HSE06 ΔSCF on r2SCAN+rVV10 geometries gives a surface Al atom (bonded to 3 N; 2.8 Å below the adsorbate-free surface's top heavy atom) beside intact adsorbed BF3 on clean (10-10)-oriented AlN surface (1.08 nm⁻² coverage) (remark: its lab check passed, but had no case like this; its calibration, in a metal, may not carry over; at best metastable, as a reacted form is lower; a bond of the surface opens) an EB(Al 2p3/2) (adsorbate-free surface E_vac = 0, calibrated to one experimental line) of 78.55 eV. HSE06 ΔSCF on r2SCAN+rVV10 geometries predicts that an Al atom (in C4H10AlO; bonded to O and C, and to 2 O of the surface) of reacted AlMe2(OiPr) (split into C4H10AlO (on Hf and O) and CH3 (on Hf)) on clean (001)-oriented monoclinic HfO2 surface (0.95 nm⁻² coverage) (remark: its lab check passed, but had no case like this; the surface is metastable, as it has a lower form; its calibration, in a metal, may not carry over; other products may be lower) has an EB(Al 2p3/2) (adsorbate-free surface E_vac = 0, calibrated to one experimental line) of 79.18 eV. r2SCAN ΔSCF on r2SCAN+rVV10 geometries predicts that an Al atom (bonded to 2 C and Cl, and to F of the surface) of intact adsorbed AlMe2Cl on β-Si3N4(0001) slab with 6.0 F and 6.0 NH per nm² on its surface (0.67 nm⁻² coverage) (remark: its lab check passed, but had no case like this; its calibration, in a metal, may not carry over) has an EB(Al 2p3/2) (adsorbate-free surface E_vac = 0, calibrated to one experimental line) of 79.08 eV. r2SCAN ΔSCF on r2SCAN+rVV10 geometries gives a surface Al atom (bonded to 2 F and 3 O; 1.1 Å below the adsorbate-free surface's top heavy atom) beside reacted CH2 (turned into CH2F (with F from the slab, on Al)) on fluorinated α-Al2O3(0001), with 15.3 bridging F per nm² (coverage 0.73 per nm²) (remark: its lab check passed, but had no case like this; its calibration, in a metal, may not carry over; other products may be lower) an EB(Al 2p3/2) (adsorbate-free surface E_vac = 0, calibrated to one experimental line) of 81.83 eV. PBEsol ΔSCF on r2SCAN+rVV10 geometries gives a surface Al atom (bonded to 8 Al, and to F of the adsorbate; level with the adsorbate-free surface's top heavy atom) beside the adsorbed product of the step WF5* → WF4* + F* (earlier: WF6 dissociates at its bond to F) on clean Al(111) surface (0.91 nm⁻² coverage) (remark: its lab check passed, but had no case like this; not fully relaxed in its magnetic state; may be in another magnetic state; the product may have lower forms) a binding energy of the Al 2p3/2 photoemission line (zero at the Fermi level, calibrated using one measured line) of 73.31 eV and a binding energy offset of the aluminum 2p3/2 photoemission peak from the substrate's own peak of 0.66 eV. PBEsol ΔSCF on r2SCAN+rVV10 geometries gives an Al atom (in CH3AlCl; bonded to C and Cl, and to 3 O of the surface) of the adsorbed product of the step O-H* + AlMe2Cl → O-AlMeCl* + CH4 on monoclinic ZrO2(001) hydroxylated to 7.5 bridged OH groups/nm² (0.93 nm⁻² coverage) (remark: its lab check passed, but had no case like this; its calibration, in a metal, may not carry over; the product may have lower forms) an EB(Al 2p3/2) (adsorbate-free surface E_vac = 0, calibrated to one experimental line) of 78.27 eV. PBEsol ΔSCF on r2SCAN+rVV10 geometries predicts that an Al atom (in AlCl; bonded to Cl, and to 3 O of the surface) of the adsorbed product of the step O-H* + O-AlMeCl* → (O)2AlCl* + CH4 (earlier: AlMe2Cl monomer binds at O-H and loses Me as CH4) on amorphous InGaZnO4 with 6.9 OH per nm² (coverage 0.86 per nm²) (remark: its lab check passed, but had no case like this; one small patch, and a learned potential made the glass; the surface is metastable, as it has a lower form; its calibration, in a metal, may not carry over; the product may have lower forms) has an EB(Al 2p3/2) (adsorbate-free surface E_vac = 0, calibrated to one experimental line) of 78.24 eV. PBEsol ΔSCF on r2SCAN+rVV10 geometries predicts that an Al atom (in C4H10Al; bonded to 2 C, and to Ge of the surface) of reacted AlEt3 (split into C4H10Al (on Ge) and C2H5 (on Ge)) on unpassivated germanium (100) in the p(2×2) tilted-dimer structure (0.78 nm⁻² coverage) (remark: its lab check passed, but had no case like this; its calibration, in a metal, may not carry over; other products may be lower) has an EB(Al 2p3/2) (adsorbate-free surface E_vac = 0, calibrated to one experimental line) of 77.71 eV. RPBE ΔSCF on r2SCAN+rVV10 geometries predicts that an Al atom (bonded to 3 Cl, and to 3 Cu of the surface) of intact adsorbed Al2Cl6 on clean Cu(111) surface (1.14 nm⁻² coverage) (remark: its lab check passed, but had no case like this; partly dissociated, with a bond stretched by over 18%; its calibration, in a metal, may not carry over; at best metastable, as a reacted form is lower) has a binding energy of the Al 2p3/2 photoemission line (zero at the Fermi level, calibrated using one measured line) of 74.02 eV. HSE06 ΔSCF on r2SCAN+rVV10 geometries predicts that an Al atom (bonded to 3 C, and to O of the surface) of intact adsorbed AlEt3 on amorphous SiO2 after drying, with 1.4 free OH/nm² and exposed, strained Si centers (0.69 nm⁻² coverage) (remark: its lab check passed, but had no case like this; one small patch, and a learned potential made the glass; the surface is metastable, as it has a lower form; its calibration, in a metal, may not carry over; at best metastable, as a reacted form is lower) has an EB(Al 2p3/2) (adsorbate-free surface E_vac = 0, calibrated to one experimental line) of 77.59 eV. r2SCAN ΔSCF on r2SCAN+rVV10 geometries gives an Al atom (bonded to C and 2 Cl, and to O of the surface) of intact adsorbed AlMeCl2 on (2×2)-O/Ru(0001) (0.25 ML, hcp hollow) (0.99 nm⁻² coverage) (remark: its lab check passed, but had no case like this; its calibration, in a metal, may not carry over) a binding energy of the Al 2p3/2 photoemission line (zero at the Fermi level, calibrated using one measured line) of 74.19 eV.